Task: estimate the r²SCAN result for monoclinic BaNi$_2$In$_2$ [C2/m, monoclinic].
Answer: calculated band gap 0.00 eV

Q: What does r²SCAN give for orthorhombic SrRh$_6$Sn$_6$ [Immm, orthorhombic]?
A: The G is 76.8 GPa, the modulus of elasticity is 195 GPa, the ν is 0.27, the ρ is 9.70 g/cm³, the bulk modulus is 140 GPa and the universal anisotropy factor A$_U$ is 0.31.